formula, symmetry, system, method, remark, result
Ti3InN, R-3m, "Se substituting for N, 1 in 7", LDA, doubtful, total spin magnetic moment of the cell 0.001 μB; largest atomic spin magnetic moment 0.000 μB
tetragonal Sr₃AlO₄H, "I4/mcm, no. 140", "neutral vacancy on the strontium sublattice (10-fold site), supercell of 36 atoms", r²SCAN+D4, "doubtful: the moment doesn't fit the electron count, so bands are partly filled on this k-mesh", total spin magnetic moment of the cell 1.803 μB; largest atomic spin magnetic moment 0.171 μB
As2Se3, -, "Si substituting for As (6-fold site) in a sheet, 6.25% Si", r2SCAN, doubtful, total spin magnetic moment of the cell 0.487 μB; largest atomic spin magnetic moment 0.025 μB
monoclinic GaB₂P₃, "Cm, no. 8", "neutral vacancy on the phosphorus sublattice (site 1 of 6), supercell of 24 atoms", PBEsol, "doubtful: the moment doesn't fit the electron count, so bands are partly filled on this k-mesh", total spin magnetic moment of the cell 0.896 μB; largest atomic spin magnetic moment 0.241 μB
trigonal Al₂BP₂As, "P3m1, no. 156", "silicon at the arsenic position (next to 4 Al), 1/8 substitution", r²SCANh, doubtful, total spin magnetic moment of the cell 0.000 μB; largest atomic spin magnetic moment 0.000 μB
tetragonal Pb₃O₄ (red lead), "P4₂/mbc, no. 135", "phosphorus at the oxygen position (site 1 of 2), 1/16 substitution", r²SCAN+rVV10, -, total spin magnetic moment of the cell 1 μB; largest atomic spin magnetic moment 0.434 μB
monoclinic Cd₂Zn₄S₅Se, "Pm, no. 6", "bismuth at the cadmium position (next to 4 S), 1/4 substitution", SOGGA, -, total spin magnetic moment of the cell 0.902 μB; largest atomic spin magnetic moment 0.272 μB
monoclinic LaNbO₄ (lanthanum niobate), "P2₁, no. 4", "neutral vacancy on the lanthanum sublattice, supercell of 24 atoms", LDA, -, total spin magnetic moment of the cell 3 μB; largest atomic spin magnetic moment 0.570 μB
LaSe2, Pma2, "Sb substituting for Se (site 4 of 4), 1 in 16", r2SCAN, doubtful, total spin magnetic moment of the cell 0.333 μB; largest atomic spin magnetic moment 0.055 μB
theta-alumina, "C2/m, no. 12", "germanium at the oxygen position (site 2 of 3), 1/36 substitution", AM05, -, total spin magnetic moment of the cell 2.001 μB; largest atomic spin magnetic moment 0.666 μB
double perovskite cesium sodium iron chloride, -, "neutral cesium self-interstitial, supercell of 30 atoms", r2SCAN, -, total spin magnetic moment of the cell 14 μB; largest atomic spin magnetic moment 4.039 μB
trigonal GaAl₅N₆, "P3m1, no. 156", "carbon at the nitrogen position (site 5 of 6), 16.7% C-doped", PBEsol, doubtful, total spin magnetic moment of the cell 0.210 μB; largest atomic spin magnetic moment 0.098 μB
orthorhombic Ga₂Al₅P₇, "Imm2, no. 44", "nickel at the gallium position, 1/4 substitution", PBEsol, "doubtful: the moment doesn't fit the electron count, so bands are partly filled on this k-mesh", total spin magnetic moment of the cell 0.778 μB; largest atomic spin magnetic moment 0.305 μB
monoclinic H₄MnO₂Cl₂, "C2/m, no. 12", "selenium at the chlorine position, 1/8 substitution", PBEsol, not the ground state, total spin magnetic moment of the cell 19 μB; largest atomic spin magnetic moment 4.448 μB
tetragonal UNCl (uranium nitride chloride), "P4/nmm, no. 129", "carbon at the nitrogen position, 1/8 substitution", PBEsol, -, total spin magnetic moment of the cell 14.98 μB; largest atomic spin magnetic moment 1.527 μB
cubic V₄PS₈, "F4̄3m, no. 216", "indium at the vanadium position, 1/8 substitution", r2SCAN, doubtful, total spin magnetic moment of the cell 7.017 μB
MgSc2SnO6, R3, "Cu substituting for Mg, 1 in 4", r²SCAN+D3(BJ), -, total spin magnetic moment of the cell 1 μB; largest atomic spin magnetic moment 0.685 μB
1T-PtS2, P-3m1, "Fe substituting for Pt, 5.56% Fe", rVV10, "doubtful: the moment doesn't fit the electron count, so bands are partly filled on this k-mesh", total spin magnetic moment of the cell 1.254 μB; largest atomic spin magnetic moment 1.190 μB
Cs2ReFBr5, I4mm, "neutral Cs vacancy, 36-atom cell", mBEEF, not the ground state, total spin magnetic moment of the cell 11 μB; largest atomic spin magnetic moment 2.306 μB
tetragonal MoOCl₄ (molybdenum oxytetrachloride), "I4, no. 79", "vanadium at the molybdenum position, 1/4 substitution", PBEsol, -, total spin magnetic moment of the cell 1 μB; largest atomic spin magnetic moment 0.484 μB
Li4Ca2MgSi2N6, C2/m, "Pt substituting for Li, 1 in 12", r2SCAN, -, total spin magnetic moment of the cell 1 μB; largest atomic spin magnetic moment 0.315 μB
Ga4AlP2As3, P1, "neutral Ga vacancy (site 3 of 4), 30-atom cell", HSE06, doubtful, total spin magnetic moment of the cell 1 μB
orthorhombic ScAlN₂, "Pmm2, no. 25", "neutral vacancy on the nitrogen sublattice (site 6 of 6), supercell of 48 atoms", r2SCAN, doubtful, total spin magnetic moment of the cell 0.260 μB; largest atomic spin magnetic moment 0.022 μB
β-GaS, P63/mmc, "Re substituting for S, 1 in 16", r2SCAN, -, total spin magnetic moment of the cell 3 μB; largest atomic spin magnetic moment 2.341 μB